Calculated properties

## HfTi₄N₅ (space group C2/m, No. 12), neutral vacancy on the titanium sublattice (VTi) (site 2 of 2), periodic cell with 30 atoms
PBEsol results
DOS near E_F (about ±0.4 eV): 0.330 states/eV per atom

## GaAl₄ (space group P1̄, No. 2)
PBE+D4 results
DOS near E_F (about ±0.4 eV): 0.382 states/eV per atom

## PtSeTe (space group P3m1), S substituting for Se, 1 in 9
PBE results
DOS near E_F (about ±0.4 eV): 0.322 states/eV per atom

## In₂GaSbAs₂ (space group P3m1, No. 156)
LDA results
DOS near E_F (about ±0.4 eV): 0.085 states/eV per atom